Simulation summary

According to r2SCAN, rhombohedral Mn3Nb in R-3m has a Bader partial charge averaged over Nb sites of 0.76 e and a Bader partial charge averaged over Mn sites of -0.25 e.

According to r2SCAN+rVV10 shifted to the HSE06 gap, Bi2O3 in Pbcn has a refractive index n_a at 589 nm of 2.35, a refractive index along the b axis at 589 nm of 2.51 and a RI at 589 nm (along c) of 2.51. In experiments on Bi2O3 (monoclinic, P21/c), the refractive index is 2.45 (at 589 nm, only one index listed). In experiments on Bi2O3 (α, P21/c), the refractive index is 2.43 (at 589 nm).